First-principles data

Q: What does GFN1-xTB (tight binding) give for Mo2NbSnS8 [Amm2] (-0.8% uniaxial strain along [001])?
A: The D(E) averaged from about 0.4 eV below to about 0.4 eV above E_F is 0.555 states/eV per atom.

Q: What does DFT (LDA) give for Fe3Rh5 [P4/mmm]?
A: The calculated bandgap is 0.00 eV.

Task: estimate the DFT-PBEsol result for delta-AuSn [P63/mmc] (+2% biaxial strain in the (0001) plane).
Answer: D(E) averaged from about 0.2 eV below to about 0.2 eV above E_F 0.336 states/eV per atom, ⟨v_F⟩ 11.38 10⁵ m/s, strain energy per atom 8.247 meV/atom and mean biaxial stress (tension positive) 3.000 GPa

Task: estimate the DFT-HSE06 result for TaW₅ [C2/m, No. 12].
Answer: θ_D from the mean sound velocity 367.6 K

Q: What does BEEF-vdW give for Al₁₂CuNb₈Ni₃ [R3̄m, No. 166]?
A: The volume per atom is 15.1 Å^3/atom.

Task: estimate the DFT (LDA) result for Ni4Ag3 [I4/mmm] (remark: doubtful: it includes the strain energy of another functional's geometry).
Answer: E_form 0.18 eV/atom

Task: estimate the r²SCAN-L result for IrY₂Zn [P4/mmm, No. 123].
Answer: D(E) averaged from about 0.2 eV below to about 0.2 eV above E_F 0.624 states/eV per atom

Task: estimate the MS-PBEl result for N₄RuW₃ [Fmm2, No. 42].
Answer: D(E) averaged from about 0.4 eV below to about 0.4 eV above E_F 0.381 states/eV per atom

Q: What does PBEsol+DMFT give for Co₂CrMnZr₂ [Cmcm, No. 63] ((100) biaxial strain, ε = +1.5%)?
A: The calculated bandgap is 0.00 eV.

Q: What does MS-B86bl give for Ir₃Ru₂ [I4/mmm, No. 139]?
A: The calculated bandgap is 0.00 eV.

Task: estimate the rVV10 result for COSe [R3m, No. 160] (cell parameters taken from COS).
Answer: reciprocal of the direction-averaged inverse hole effective mass 1.917 mₑ, isotropic shear modulus μ (Hill approximation) 7.83 GPa, E_Hill 20.34 GPa, second-order elastic constant C11 22.84 GPa and second-order elastic constant C12 10.91 GPa

Task: estimate the DFT-PBEsol result for MoO₈RuW [Cm, No. 8] ((100) biaxial strain, ε = -0.75%).
Answer: D(E) averaged from about 0.4 eV below to about 0.4 eV above E_F 0.246 states/eV per atom, strain energy per atom 2.479 meV/atom and mean biaxial stress (tension positive) -3.605 GPa

Task: estimate the DFT-HSE06 result for Hf2ZrN [Cmmm].
Answer: calculated bandgap 0.00 eV

Task: estimate the PET-OMat-S (machine-learned potential) result for Ir4Pt3 [Imm2].
Answer: isotropic shear modulus μ (Hill approximation) 123.5 GPa, E_Hill 323.8 GPa, Poisson's ratio from the Hill-averaged bulk and shear moduli 0.311, longitudinal sound speed in the polycrystalline material 4.579 km/s, aggregate shear-wave velocity V_S 2.398 km/s and θ_D from the mean sound velocity 324.1 K

Task: estimate the HLE16 result for Pb₄SSeTe₂ [Fmmm, No. 69].
Answer: electron band mass 0.23 mₑ

Q: What does DFT-PBEsol give for Ca₂O₈SnTi₂ [C2/m, No. 12]?
A: The aggregate shear-wave velocity V_S is 3.202 km/s and the θ_D from the mean sound velocity is 458.4 K.

Q: What does PET-MAD-S 1.6 (machine-learned potential) give for CGe₆Si₃ [R3m, No. 160]?
A: The second-order elastic constant C44 is 46.27 GPa, the Poisson's ratio from the Hill-averaged bulk and shear moduli is 0.249, the Vickers hardness predicted by an empirical model is 7.667 GPa, the longitudinal sound speed in the polycrystalline material is 5.833 km/s, the aggregate shear-wave velocity V_S is 3.374 km/s and the θ_D from the mean sound velocity is 412.1 K.

Q: What does LAK give for Mg₆SeTe₅ [C2/m, No. 12] (-1.2% strain applied along the [010] axis)?
A: The calculated direct gap E_g,dir is 1.089 eV.

Task: estimate the SCAN+rVV10 result for CdPo [F4̄3m, No. 216].
Answer: E_form -0.21 eV/atom

Task: estimate the DFT-HSE06 result for ScMnFe2C [P4/mmm].
Answer: D(E) averaged from about 0.2 eV below to about 0.2 eV above E_F 0.337 states/eV per atom, spin polarization around the Fermi energy -9.25 % and largest local spin magnetic moment μ_spin 3.121 μB

Task: estimate the PET-MAD-S 1.6 (machine-learned potential) result for Hf₄Se₃Te [Cc, No. 9] (ordered Cc structure with 50% unlike-atom pairs).
Answer: B_0 119 GPa

Q: What does DFT-r2SCAN give for MgAgAs-type ErNiSb?
A: The θ_D from the mean sound velocity is 312.4 K.

Q: What does r²SCAN-L give for S [Pm3̄m, No. 221] (at a pressure of 1.5 GPa)?
A: The calculated bandgap is 0.00 eV.
In experiments on S (orthorhombic, Fddd) at ambient pressure, the band gap is 2.6 eV.

Task: estimate the r²SCAN+D3(BJ) result for CdSc2S4 [R-3m].
Answer: volume per atom 21.0 Å^3/atom

Task: estimate the HSE06+D3(BJ) result for O₅Sc₂Se [Aem2, No. 39].
Answer: calculated direct gap E_g,dir 5.031 eV

Q: What does ωB97X give for IAtCl2 [P-1] (at 1.5 GPa)?
A: The calculated bandgap is 5.22 eV.

Task: estimate the rev-vdW-DF2 result for MnZr3O8 [R-3m].
Answer: E_form -3.08 eV/atom

Task: estimate the AM05 result for Co₃Ga [Immm, No. 71].
Answer: calculated bandgap 0.00 eV

Task: estimate the PBEsol+D3(BJ) result for C₄O₂Se₄ [P2₁/c, No. 14] (+1.5% biaxial (010) strain at constant perpendicular cell length).
Answer: calculated direct gap E_g,dir 2.800 eV

Q: What does DFT-HSE06 give for Co₂NbZr₂ [Immm, No. 71]?
A: The B_0 is 164 GPa.

Q: What does SCAN+rVV10 give for H₄I₄SeTe₃Ti₄ [R3m, No. 160]?
A: The electron band mass is 0.94 mₑ.

Task: estimate the PET-OMAD-S+D3(BJ) (machine-learned potential) result for C29H23OP [Cc] (at 0.5 GPa).
Answer: frequency of the lowest Γ-point optical mode (negative values denote imaginary frequencies) 28.61 1/cm